{"compound": "YCdAl", "space_group": "P6_3/mmc", "method": "PET-OMat-S (machine-learned potential)", "bulk modulus [GPa]": 65}
{"compound": "HgAsSb", "space_group": "P3m1", "method": "DFT-r2SCAN", "remark": "doubtful: it relaxed to a cell whose proportions differ from the given one's by over 8%", "bulk modulus [GPa]": 21}
{"compound": "C10H10I2CdN6O2", "space_group": "P-1", "method": "rVV10", "bulk modulus [GPa]": 15}
{"compound": "MnPt6Ni", "space_group": "P4/mmm", "method": "PET-OMat-S (machine-learned potential)", "bulk modulus [GPa]": 194}